Calculated properties

[r²SCAN+SOC] tetragonal HfTi5N6 in P4/mmm, tetragonal, neutral Hf_Ti center (site 2 of 3), 48-atom supercell, referenced to the pure elements (remark: doubtful: it includes the strain energy of another functional's geometry): formation energy = 0.28 eV
[hybrid DFT (HSE06)] hexagonal AuCu3 in P6_3/mmc, hexagonal, neutral V_Cu center, 24-atom simulation cell, Au-rich chemical potentials (remark: doubtful: it includes the strain energy of another functional's geometry): formation energy = 0.64 eV
[PET-OMat-S (machine-learned potential)] tetragonal EuCd11 in I4_1/amd, tetragonal, neutral Cd_i center, 24-atom simulation cell, Cd-rich chemical potentials: formation energy = 0.84 eV
[DFT (r2SCAN)] Ga3Al3N5P in Cm, neutral Al-on-Ga antisite (site 1 of 3), 36-atom cell, from the pure elements: formation energy = -1.46 eV
[DFT (r2SCAN)] trigonal Ta2CN in P-3m1, trigonal, neutral V_C center, 32-atom supercell, referenced to the pure elements: formation energy = 1.70 eV
[DFT (r2SCAN)] Sc3Ir2CoSn3 in P-62m, neutral Sn-on-Ir antisite, 27-atom cell, from the pure elements: formation energy = 1.53 eV
[PET-OMAD-S (machine-learned potential)] monoclinic InAl7PAs7 in Cm, monoclinic, neutral V_Al center (site 1 of 5), 32-atom supercell, referenced to the pure elements: formation energy = 3.70 eV
[DFT (r2SCAN)] trigonal Al2GaB3N6 in P31m, trigonal, neutral Ga_Al center, 36-atom supercell, referenced to the pure elements: formation energy = 2.24 eV
[SevenNet-0 (machine-learned potential)] trigonal SnGeSi6 in P3m1, trigonal, neutral Ge_Sn center, 32-atom supercell, referenced to the pure elements: formation energy = -0.59 eV
[DFT-PBEsol] tetragonal Sc4ZrN4 in I4/m, tetragonal, neutral V_Sc center, 36-atom supercell, referenced to the pure elements: formation energy = 4.72 eV
[r²SCAN+SOC] tetragonal Ca4MgGa3 in P4/mmm, tetragonal, neutral V_Ga center (site 2 of 3), 32-atom supercell, referenced to the pure elements: formation energy = 1.65 eV
[DFT-PBEsol] tetragonal HfW3N2 in P4mm, tetragonal, neutral V_W center (site 3 of 3), 24-atom supercell, referenced to the pure elements: formation energy = 0.48 eV
[hybrid DFT (HSE06)] AgGaTe2 in P-4m2, neutral Ag vacancy, 32-atom cell, from the pure elements (remark: doubtful: it includes the strain energy of another functional's geometry): formation energy = 0.89 eV
[DFT-PBEsol] CdMg4ZnO6 in Cm, neutral Mg vacancy (site 1 of 4), 36-atom cell, from the pure elements: formation energy = 8.48 eV
[SevenNet-0 (machine-learned potential)] YPtAu2 in I-4m2, neutral Pt-on-Au antisite (site 1 of 2), 36-atom cell, from the pure elements: formation energy = -0.45 eV
[hybrid DFT (HSE06)] triclinic Ag7Cu in P-1, triclinic, neutral Cu_Ag center (site 1 of 4), 24-atom simulation cell, Cu-rich chemical potentials (remark: doubtful: it includes the strain energy of another functional's geometry): formation energy = 0.20 eV
[hybrid DFT (HSE06)] cubic NbRhCo4 in F-43m, cubic, neutral Rh_Nb center, 24-atom supercell, referenced to the pure elements (remark: doubtful: it includes the strain energy of another functional's geometry): formation energy = -0.63 eV
[DFT (r2SCAN)] tetragonal Y4Rh3Pt in P4/mmm, tetragonal, neutral V_Rh center (site 3 of 3), 32-atom supercell, referenced to the pure elements: formation energy = 1.53 eV
[r²SCAN+rVV10] Y3ZnGa2 in P-3m1, neutral Y vacancy (next to 7 Ga and 1 Zn), 36-atom cell, from the pure elements: formation energy = 1.80 eV
[DFT (r2SCAN)] tetragonal Sc3Pd12Al in P4/mmm, tetragonal, neutral B_i center, 32-atom supercell, referenced to the pure elements: formation energy = -1.23 eV
[SevenNet-0 (machine-learned potential)] trigonal Ba3Zr2TiO9 in P-3m1, trigonal, neutral Ba_i center, 30-atom supercell, referenced to the pure elements: formation energy = 7.09 eV
[PET-OMat-S (machine-learned potential)] LaNiRuGe2 in I-4m2, neutral Ge-on-Ni antisite, 25-atom cell, from the pure elements: formation energy = 1.47 eV
[hybrid DFT (HSE06)] monoclinic In5GaAs3Sb3 in Cm, monoclinic, neutral V_In center (site 1 of 5), 36-atom supercell, referenced to the pure elements (remark: doubtful: it includes the strain energy of another functional's geometry): formation energy = 3.04 eV
[PBEsol+D3(BJ)] monoclinic SnGe3Si2N8 in C2/m, monoclinic, neutral V_Ge center (6-fold site), 28-atom supercell, referenced to the pure elements (remark: doubtful: it includes the strain energy of another functional's geometry): formation energy = 7.21 eV
[MACE-MPA-0 (machine-learned potential)] tetragonal Cs3MnI5 in I4/mcm, tetragonal, neutral V_Cs center (11-fold site), 36-atom supercell, referenced to the pure elements: formation energy = 2.81 eV
[DFT-PBEsol] orthorhombic Nb2RuPd5 in Pbam, orthorhombic, neutral O_i center, 32-atom supercell, referenced to the pure elements: formation energy = -0.58 eV
[r²SCAN+D3(BJ)] beta-indium(II) selenide in P6_3/mmc, hexagonal, neutral Li_i center, 32-atom simulation cell, Se-rich chemical potentials (remark: doubtful): formation energy = -0.73 eV
[hybrid DFT (HSE06)] monoclinic Y4Sc2O9 in C2/m, monoclinic, neutral V_O center (next to 3 Sc and 1 Y), 30-atom supercell, referenced to the pure elements: formation energy = 6.44 eV
[DFT-PBEsol] hexagonal WMo3Ru12 in P-6m2, hexagonal, neutral V_Ru center (next to 3 Mo, 8 Ru and 1 W), 48-atom supercell, referenced to the pure elements: formation energy = 2.96 eV
[r²SCAN+rVV10] Na3GaF6 in R-3, neutral Na vacancy (site 1 of 2), 30-atom cell, from the pure elements: formation energy = 7.15 eV
[r²SCAN+SOC] Ti4C3Bi in R-3m, neutral Ti vacancy (6-fold site), 32-atom cell, from the pure elements (remark: doubtful: it includes the strain energy of another functional's geometry): formation energy = 6.68 eV
[rVV10] orthorhombic V2ReMoS8 in Pmm2, orthorhombic, neutral Mo_V center (site 1 of 2), 24-atom supercell, referenced to the pure elements: formation energy = -0.01 eV